Computed values

SiH$_{4}$ adsorbed on the clean Ru(10$\bar{1}$0) surface, coverage 1.09 per nm², reacted: split into SiH (on Ru) and 3 × H (on Ru), 3 Si-H bonds opened / vdW-DF2 / minimum Si-Ru distance between adsorbate Si and surface Ru 2.47 Å